r²SCAN+rVV10 run on (100)-oriented orthorhombic Cu2CdSiTe2Se2 surface (Fmm2) finished: surface energy = 0.64 J m-2
r²SCAN run on (110)-oriented cubic NaSrYWO6 surface (F-43m) finished: surface energy = 1.24 J m-2
r²SCAN run on (130)-oriented tetragonal HfZr5Si4 surface (P4/m) finished: surface energy = 2.16 J m-2
r²SCAN+rVV10 run on KCuZnTe2 (I-4m2), (103) surface (remark: may be polar) finished: surface energy = 0.33 J m-2
r²SCAN run on (10-11)-oriented rhombohedral LiTi3Rh4 surface (R-3m) finished: surface energy = 2.01 J m-2
r²SCAN run on Rb2MnO4 (Pnma), (001) surface finished: surface energy = 0.24 J m-2
r²SCAN run on (120)-oriented monoclinic TlAg7Cd16Ga8S32 surface (Cm) finished: surface energy = 0.42 J m-2
r²SCAN run on HfTi7O16 (P1), (001) surface finished: surface energy = 1.15 J m-2
r²SCAN run on (010)-oriented orthorhombic Hf7Cu10 surface (Cmce) finished: surface energy = 2.07 J m-2
r²SCAN+rVV10 run on (10-1)-oriented monoclinic Bi4As3Se surface (Pm) finished: surface energy = 0.42 J m-2
r²SCAN+rVV10 run on (210)-oriented cubic La4Zn2O surface (Fd-3m) finished: surface energy = 1.11 J m-2
r²SCAN+rVV10 run on (11-23)-oriented rhombohedral Y2ReAl3 surface (R-3m) finished: surface energy = 1.69 J m-2
r²SCAN+rVV10 run on Co2PdNb4S12 (C2/m), (40-3) surface, no spin finished: surface energy = 0.28 J m-2
r²SCAN+rVV10 run on (0001)-oriented trigonal Pt3Rh2Se10 surface (P-3m1) finished: surface energy = 0.21 J m-2
r²SCAN+rVV10 run on (001)-oriented monoclinic Cu2CdGeTeSe3 surface (Cm) (remark: may be polar) finished: surface energy = 0.86 J m-2
r²SCAN+rVV10 run on (3-1-21)-oriented Chevrel-phase Mo3Se4 surface finished: surface energy = 0.61 J m-2
r²SCAN run on (301)-oriented tetragonal Na2ZnSnS4 surface finished: surface energy = 0.44 J m-2
r²SCAN run on Sc11GaAl12N24 (Pm), (10-1) surface finished: surface energy = 1.82 J m-2
r²SCAN run on (120)-oriented perovskite CdVO3 surface (Pnma) finished: surface energy = 0.70 J m-2
r²SCAN+rVV10 run on (110)-oriented pyrochlore Y2Mn2O7 surface (remark: may be polar) finished: surface energy = 1.80 J m-2
r²SCAN run on (111)-oriented cubic Li15Pb4 surface (I-43d) finished: surface energy = 0.62 J m-2
r²SCAN run on (10-1)-oriented monoclinic Ba4MgSn11O16 surface (Pm) finished: surface energy = 0.36 J m-2
r²SCAN run on (103)-oriented tetragonal CeFe2Si2 surface (I4/mmm) finished: surface energy = 1.45 J m-2
r²SCAN run on (310)-oriented cubic YAl surface (Pm-3m) finished: surface energy = 1.34 J m-2